Calculations on the (010) surface of MgSbSe2I in C2/m (6.1 Å film) with HISS+SOC yield a calculated band-gap energy of 1.3 eV.